First-principles data

[DFT (r2SCAN)] cubic Mn₄Co₈SnPb₃ (Pm3̄m), ε_[001] = +1.6%, uniaxial: calculated band-gap energy = 0.00 eV
[r2SCAN+rVV10] Ge2Bi2S2Te3 (R3m): calculated band-gap energy = 0.63 eV